Task: estimate the r²SCAN result for BiInF6 (space group P3).
Answer: conduction-band effective mass 0.86 m₀

Task: estimate the HSE06+D3 result for CO2 (space group Pa-3) (at 4 GPa).
Answer: conduction-band effective mass 0.74 m₀